crystal & space group & system & method & remark & (+2/+1) charge transition level above the VBM at -1.5% hydrostatic volume change [eV] & (+2/+1) charge transition level above the VBM at +1.5% hydrostatic volume change [eV] & CTL (+2/+1) referenced to the valence band edge, -2% in-plane biaxial strain on (001) [eV] & CTL (+2/+1) referenced to the valence band edge, +2% in-plane biaxial strain on (001) [eV] & thermodynamic transition level ε(+2/+1) relative to the valence band maximum, uniaxial stress along [100] giving -1% strain [eV] & thermodynamic transition level ε(+2/+1) relative to the valence band maximum, uniaxial stress along [100] giving +1% strain [eV] \\
\hline
monoclinic HfO2 & P21/c & Ti on Hf's site next to a vacancy of O, in its lowest form at each charge & DFT-HSE06 & the supercell may bias an open shell's anisotropy; not checked against measurements & 3.111 & 3.061 & 3.210 & 3.034 & 3.109 & 3.046 \\